Computed values

Formula  Space group  Case  Method  Remark  Result
gas-phase ion-pair formation e⁻ + MoF5(hmds) → MoF5⁻ + hmds⁺ (rearranged) + e⁻  -  hmds: bis(trimethylsilyl)amido  r2SCAN-D4//ωB97X-D3(BJ)  not checked against measurements  thermochemical threshold at 0 K 5.56 eV
F on O's site in amorphous Ga-Zn oxide (Ga:Zn = 1:1)  -  at an O site originally bonded to Ga at 1.85 Å, Ga at 1.86 Å, Ga at 1.87 Å  HISS  a learned potential made the glass; not checked against measurements; one site in one model  O vacancy filling energy relative to ½F$_{2}$ (q = 0 empty, q = +1 filled, E$_{F}$ at the CBM, negative if exothermic) -3.59 eV; O vacancy filling energy relative to ½F$_{2}$ (q = +2 empty, q = +1 filled, E$_{F}$ at the CBM, negative if exothermic) -6.29 eV
baddeleyite-type hafnium(IV) oxide  -  Sr$_{\mathrm{Hf}}$-Ta$_{\mathrm{Hf}}$ associate, charge -2, spin 1/2, about C1 symmetry, nucleus: Hf with 7 O at 2.04 to 2.25 Å, 3.54 Å from the atom with the most spin  r2SCAN on HSE06 geometries  hardly checked against measurements for such a metal; the isotropic part lacks core polarization  isotropic hyperfine coupling constant of ¹⁷⁷Hf 4.97 MHz; axial part (A∥ − A$_{iso}$)/2 of the ¹⁷⁷Hf hyperfine tensor -0.23 MHz
the reaction Ir(CH2CHCH2)(CO)3* → Ir(CH2CHCH2)(CO)2* + CO* on Ir(111) precovered with 5.6 CO per nm²  -  1.61 nm² cell  rev-vdW-DF2  this method missed its lab check on clean surfaces' barriers; the barrier may be far too high, as the path may not begin at the reactant's lowest pose  apparent activation energy relative to the gas-phase reactant -2.36 eV
wurtzite AlN  P63mc  O on N's site next to Zr on Al's site, charge -1, spin 1/2, about Cs symmetry, nucleus: N with 3 Al at 1.85 to 1.88 Å and 1 Zr at 2.12 Å, 2.12 Å from the atom with the most spin, mean of 2 alike  r2SCAN on HSE06 geometries  -  ¹⁴N nuclear quadrupole coupling constant -0.80 MHz; spin density integrated over the atom's Voronoi cell 0.043 electrons
θ-Al2O3  C2/m  Hf on Al's site next to a vacancy of Al, charge 0, spin 1, on the Al site with 4 O at a mean 1.77 Å and the Al site with 4 O at a mean 1.77 Å, about Cs symmetry, nucleus: Al with 4 O at 1.75 to 1.79 Å, 3.19 Å from the atom with the most spin, mean of 2 alike  HSE06  the ground state is unsure; the isotropic part lacks core polarization  smallest-magnitude principal value of the ²⁷Al hyperfine tensor -1.14 MHz; intermediate-magnitude principal value of the ²⁷Al hyperfine tensor -2.00 MHz; largest-magnitude principal value of the ²⁷Al hyperfine tensor -2.14 MHz
hydroxylated wurtzite ZnO(0001) (5.6 bridging OH/nm²)  -  surface Zn atom (bonded to 3 O, and to N of the adsorbate; 1.0 Å below the adsorbate-free surface's top heavy atom) beside the adsorbed product of the step O-H* + Ta(NMe2)5 → O-Ta(NMe2)4* + HNMe2, surface coverage 0.92 nm⁻²  r2SCAN+rVV10  the slab has an unscreened polarization field; the product may have lower forms  shortest Zn–O bond length 1.96 angstrom; largest bond length d(Zn–O) 2.09 angstrom; surface–adsorbate Zn–N bond length 2.01 angstrom
C  Fd-3m  Er on C's site, charge +1, no free-carrier scattering  r2SCAN + T-matrix and Boltzmann transport  this method missed its lab check on dopants that give free carriers; may not be converged in the phonon mesh; rough, as it's largely extrapolated to long waves; rough, as its electronic state depends on the k-points; its structure depends on the supercell's size  phonon thermal conductivity at 300 K and a defect density of 1 × 10²¹ cm⁻³ 54.3 W m-1 K-1